First-principles data

We ran HSE06 hybrid DFT on a neutral scandium-on-iron antisite defect in Sc2Fe3Ir in No. 166 (vs. pure elements, 24 atoms/cell) (remark: doubtful: it includes the strain energy of another functional's geometry) and found that its E_f is 1.38 eV. When a neutral copper interstitial defect in Ga6As5Sb in No. 6 (vs. pure elements, 48 atoms/cell) is calculated with HSE06 hybrid DFT (remark: doubtful: it includes the strain energy of another functional's geometry), the E_f is 2.24 eV. When a neutral Cu-on-Ca antisite (16-fold site) in Ca3Pt7Cu2 in C2/m (36-atom cell, from the pure elements) is calculated with DFT (PBEsol), the E_f is 3.09 eV. We ran optB88-vdW on a neutral zinc monovacancy (next to 12 Zn) in HfAgZn14 in No. 38 (vs. pure elements, 32 atoms/cell) (remark: doubtful: it includes the strain energy of another functional's geometry) and found that its E_f is 0.69 eV. We ran r²SCAN+D4 on a neutral In interstitial in ZnInGaSe3Te in P1 (35-atom cell, from the pure elements) (remark: doubtful: it includes the strain energy of another functional's geometry) and found that its E_f is 2.13 eV. When a neutral Pt-on-Al antisite (site 1 of 5) in Pt3Cu2Al10 in C2/m (45-atom cell, from the pure elements) is calculated with SOGGA (remark: doubtful: it includes the strain energy of another functional's geometry), the E_f is 1.05 eV. We ran DFT (PBEsol) on a neutral Co vacancy (12-fold site) in Co7P4 in P-6m2 (33-atom cell, Co-rich) and found that its E_f is -0.36 eV. We ran r²SCAN+D3(BJ)-ATM on a neutral Bi-on-Se antisite (6-fold site) in Bi2Sb2Se3Te3 in C2/m (30-atom cell, from the pure elements) and found that its E_f is 1.72 eV. We ran MACE-MPA-0 (machine-learned potential) on a neutral barium monovacancy in Ba2Pd6SnSb in No. 12 (vs. pure elements, 30 atoms/cell) and found that its E_f is 3.61 eV. We ran HSE06 hybrid DFT on a neutral strontium monovacancy in SrRh4Si3 in No. 123 (vs. pure elements, 32 atoms/cell) (remark: doubtful: it includes the strain energy of another functional's geometry) and found that its E_f is 3.63 eV. We ran DFT-LDA on a neutral titanium-on-vanadium antisite defect in a sheet of TiV2Se6 (vs. pure elements, 27 atoms/cell) (remark: doubtful: it includes the strain energy of another functional's geometry) and found that its E_f is -1.39 eV. When a neutral Ba vacancy (site 1 of 2) in Ba3NiSb2O9 in P-3m1 (30-atom cell, from the pure elements) is calculated with DFT (PBEsol) (remark: doubtful), the E_f is 8.19 eV. We ran HSE06 hybrid DFT on a neutral yttrium monovacancy (site 1 of 2) in Y2ZnGa3 in No. 156 (vs. pure elements, 24 atoms/cell) (remark: doubtful: it includes the strain energy of another functional's geometry) and found that its E_f is 2.57 eV. When a neutral scandium monovacancy in YScO3 in No. 148 (vs. pure elements, 40 atoms/cell) is calculated with HSE06 hybrid DFT (remark: doubtful: it includes the strain energy of another functional's geometry), the E_f is 14.42 eV. We ran r²SCAN+SOC on a neutral arsenic monovacancy (5-fold site) in La2Pd4As3Te in No. 115 (vs. pure elements, 30 atoms/cell) (remark: doubtful: it includes the strain energy of another functional's geometry) and found that its E_f is 2.23 eV. When a neutral aluminum monovacancy (site 2 of 8) in Al8N7P in No. 8 (vs. pure elements, 32 atoms/cell) is calculated with r2SCAN meta-GGA, the E_f is 4.89 eV.